Simulation summary

Ca2BiI in No. 166
functional: r2SCAN+rVV10, without spin-orbit coupling, averaged at 300 K, over all directions
mean hole effective mass mh*: 1.05 m0

Cs8Zn11GeS16 in No. 1
functional: r2SCAN, without spin-orbit coupling, averaged at 300 K, over all directions
mean hole effective mass mh*: 11.04 m0

Cs3AuI2 in No. 164
functional: r2SCAN+rVV10, without spin-orbit coupling, averaged at 300 K, over all directions
mean hole effective mass mh*: 2.99 m0

AlN in Fm-3m
functional: r2SCAN+rVV10, without spin-orbit coupling, averaged at 300 K, over all directions
mean hole effective mass mh*: 0.98 m0

Cs12Ag6Bi5AuCl36 in No. 12
functional: r2SCAN, averaged at 300 K, over all directions
mean hole effective mass mh*: 0.71 m0

silicon carbide in No. 58
functional: r2SCAN, averaged at 300 K, over all directions
mean hole effective mass mh*: 1.19 m0
experiment: SiC (4H, P63mc): hole mass = 1 m_e (300 K)

Ge11Si5O32 in No. 65
functional: r2SCAN, averaged at 300 K, over all directions
mean hole effective mass mh*: 2.07 m0

Ga(OH)2F in No. 19
functional: r2SCAN, averaged at 300 K, over all directions
mean hole effective mass mh*: 5.19 m0

Na3NbSe4 in No. 114
functional: r2SCAN+rVV10, without spin-orbit coupling, averaged at 300 K, over all directions
mean hole effective mass mh*: 0.95 m0

Ba3As2S6 in No. 161
functional: r2SCAN, without spin-orbit coupling, averaged at 300 K, over all directions
mean hole effective mass mh*: 2.24 m0

β-krypton difluoride
functional: r2SCAN+rVV10, averaged at 300 K
mean hole effective mass mh*: 2.21 m0

BiScO3 in C2/c
functional: r2SCAN+rVV10, averaged at 300 K
mean hole effective mass mh*: 3.10 m0

KNaBi2Ti2O8 in No. 4
functional: r2SCAN+rVV10, without spin-orbit coupling, averaged at 300 K, over all directions
mean hole effective mass mh*: 3.73 m0

calcia in No. 194
functional: r2SCAN, averaged at 300 K, over all directions
mean hole effective mass mh*: 1.54 m0

SbAsO5 in No. 5
functional: r2SCAN+rVV10, averaged at 300 K
mean hole effective mass mh*: 3.16 m0

WMoAs4Te4 in No. 51
functional: r2SCAN, without spin-orbit coupling, averaged at 300 K, over all directions
mean hole effective mass mh*: 1.50 m0

InGa2AlO6 in No. 33
functional: r2SCAN+rVV10, averaged at 300 K
mean hole effective mass mh*: 11.12 m0

Cs3K(TeO3)2 in P-3
functional: r2SCAN+rVV10, without spin-orbit coupling, averaged at 300 K, over all directions
mean hole effective mass mh*: 2.52 m0

EuB2O4 in Pccn
functional: r2SCAN, without spin-orbit coupling, averaged at 300 K, over all directions
remark: or more
mean hole effective mass mh*: 50.00 m0

LiZnSnSbO6 in No. 146
functional: r2SCAN+rVV10, averaged at 300 K
mean hole effective mass mh*: 3.14 m0

MgTiSnO2(AsO4)2 in No. 2
functional: r2SCAN+rVV10, averaged at 300 K
mean hole effective mass mh*: 18.87 m0

Cu2ZnSiSeS3 in Cm
functional: r2SCAN, averaged at 300 K, over all directions
mean hole effective mass mh*: 0.96 m0

CsPrTeCl2 in No. 62
functional: r2SCAN+rVV10, without spin-orbit coupling, averaged at 300 K, over all directions
mean hole effective mass mh*: 1.09 m0

NaGaSe2 in No. 33
functional: r2SCAN+rVV10, without spin-orbit coupling, averaged at 300 K, over all directions
mean hole effective mass mh*: 1.09 m0

LiAlS2 in R-3m
functional: r2SCAN+rVV10, without spin-orbit coupling, averaged at 300 K, over all directions
mean hole effective mass mh*: 0.88 m0

gallium sesquisulfide in No. 36
functional: r2SCAN+rVV10, without spin-orbit coupling, averaged at 300 K, over all directions
mean hole effective mass mh*: 1.80 m0

GaGeO2(AsO4) in No. 5
functional: r2SCAN+rVV10, averaged at 300 K
mean hole effective mass mh*: 15.87 m0

RbAg2VO4 in No. 121
functional: r2SCAN+rVV10, without spin-orbit coupling, averaged at 300 K, over all directions
mean hole effective mass mh*: 1.29 m0

Li3Ga2N3 in No. 186
functional: a calculation of effective masses (r2SCAN on HSE06's structure, without spin-orbit coupling)
mean hole effective mass mh*: 1.75 m0
hole effective mass in the lightest direction: 1.18 m0
density of states effective mass of holes mdh: 4.16 m0
splitting between the top two valence bands at the VBM: 0.00 eV
smallest separation ΔE_min to the next band for near-edge hole states: 0.00 eV
energy separation between the VBM and the opposite-spin valence band edge: 0.00 eV

aluminium arsenate in No. 109
functional: r2SCAN+rVV10, averaged at 300 K
mean hole effective mass mh*: 1.42 m0

Ga(NH2)F2 in No. 9
functional: r2SCAN, averaged at 300 K, over all directions
mean hole effective mass mh*: 2.53 m0

ZnBe3Se4 in No. 121
functional: r2SCAN+rVV10, without spin-orbit coupling, averaged at 300 K, over all directions
mean hole effective mass mh*: 0.58 m0